Computed values

r2SCAN meta-GGA run on RhAl in #221, antisite Al on the Rh sublattice (Al_{Rh}) finished: relaxation volume in a 216-site supercell = 4.1 Å³, minimum interatomic distance between the defect atom and Al = 2.65 angstrom, Bader charge on the Al point-defect atom = 0.87 e
optB88-vdW//rev-vdW-DF2 run on surface reaction SiH2Cl2_ads → SiHCl2_ads + H_ads on single-crystal Ru(0001) (remark: the same calculation in rev-vdW-DF2 missed its lab check; it probably has a faster way to split; no saddle, as the path falls straight to the products; a reactant or product has no intact minimum) finished: apparent activation energy along the proposed path, relative to the reactant in the gas phase = -0.52 eV
r2SCAN meta-GGA run on InGaZnO4 (amorphous, low density, 5.53 g/cm³), In atom (bonded to 6 O; 3.74 Å from the defect) at an O vacancy holding two H (charge 0; as two H on metals; the missing O was bonded to 2 In and 1 Zn; nearest metals In at 2.0 Å, Zn at 2.1 Å, In at 2.1 Å, Zn at 3.6 Å and Zn at 3.6 Å) (remark: such values missed their lab check, which had only other elements; a learned potential made the glass) finished: QCC C_Q for In-115 = -175 MHz, ηQ = 0.14
DFT-LDA run on anatase TiO2 with 2 Sc for Ti and 1 O vacancy in 24 formula units, lowest arrangement found, stress-free, space group Pmm2, the ideal anatase cell's axes a ≤ b, single domain at 0 K and fixed strain (remark: the same calculation in r2SCAN+rVV10 missed its lab check) finished: mean static relative permittivity = 40.1, static dielectric constant along a = 51.6, static permittivity in the b direction = 44.7, static k value in the c direction = 24.0
r2SCAN-D4//ωB97X-D3(BJ) run on gaseous ZnH(SMe), name: hydrido(methanethiolato)zinc (remark: not checked against measurements) finished: IP_vert = 8.82 eV, adiabatic IE = 8.68 eV, EA_ad = 0.25 eV, E(neutral) − E(anion) at the anion's equilibrium geometry = 1.12 eV
rev-vdW-DF2 run on SiHOCH(CH2N(CH3)2)(CH3) on Ni(111) finished: q_Bader(ads) = 0.50 e, ΔΦ upon adsorption (1 adsorbate per 0.85 nm²) = -1.44 eV, highest unscaled harmonic adsorbate frequency ω_max = 3031 cm^-1
r2SCAN+rVV10 run on one Ta atom on a defect-free, freestanding hexagonal SiO2 bilayer (remark: this method missed its lab check) finished: binding energy at the most stable site, relative to the free atom (positive = bound) = 2.00 eV, energy relative to bulk Ta at its deepest site = 6.30 eV
r2SCAN meta-GGA run on amorphous In-Ga-Zn oxide (In:Ga:Zn = 10:1:1), interstitial H (charge 0; as H on metal; nearest metals Zn at 1.7 Å, In at 2.2 Å, In at 2.8 Å, In at 3.0 Å and Ga at 3.2 Å) (remark: not checked against measurements; a learned potential made the glass; the structure isn't a minimum in HSE06; this form is never the stable one in HSE06) finished: standard deviation of the full EPR spectrum due to In, Ga and H hyperfine splittings = 20.5 mT, standard deviation of the full EPR spectrum due to In, Ga and H hyperfine splittings excluding the largest-contributing nucleus = 15.0 mT, fractional spin participation ratio in a supercell of approximately 180 atoms = 0.039
r2SCAN+rVV10 run on W(110) (clean surface), reaction pyrrole → NC4H4* + H* (by N-H scission), 1.13 nm² cell finished: Bader atomic charge of the W atom taking part in the reaction, at the transition state = 0.38 e, Bader atomic charge of the N atom taking part in the reaction, at the transition state = -1.03 e, Bader atomic charge of the H atom taking part in the reaction, at the transition state = 0.04 e
optB88-vdW//rev-vdW-DF2 run on Ru(cyclo[C(CHCH3)CHCHCHCH]) adsorbed on Al-terminated RuAl(100) precovered with 7.4 Al per nm², 1.07 nm² cell (remark: the same calculation in rev-vdW-DF2 missed its lab check on clean surfaces) finished: E_f [reference phases: Ru(s), CH4(g), H2(g)] = 5.32 eV, adsorption energy relative to that on the clean surface (positive = destabilized) = -1.12 eV
rev-vdW-DF2//r2SCAN+rVV10 run on clean Si(001) 2×1, reaction SiH2Cl2(g) → SiHCl2* + H* (dissociative adsorption; SiHCl2 goes to the As atom and H to the Si atom) at the two atoms of one dimer (bare Si and bare As), 2.36 nm² cell (remark: not checked against measurements) finished: precursor-state adsorption energy before reaction (negative = bound) = -0.47 eV, overall reaction energy, from the separated reactants to the product = -1.17 eV
r2SCAN-D4/SMD//B3LYP-D4 run on aqueous cleavage of the Ga-O bond of Ga(OH)2(H2O)-OZn(OH)(H2O)2 (a cluster model of an oxide of In, Ga, Zn or Sn, such as IGZO or ITO) by OH⁻, 3 further explicit waters, etchant at 1 mol/L, hydrolysis (remark: this method missed its lab check; the change with temperature is unreliable; the metal has fewer neighbors than in many solids, so may react far more easily than its film; the metal may hold too few waters; ωB97M-V's barriers on metals are below measured ones; forms with a further bridge, which can be much lower, were left out) finished: per-bond log10 TST rate (rate in s⁻¹) for 1 M etchant at T = 80 °C = 7.4